DFT results

When TiPt4SSe9 (P3m1, #156) is calculated with rVV10, the lowest optical phonon at the zone centre (negative if imaginary) is 16.88 cm⁻¹.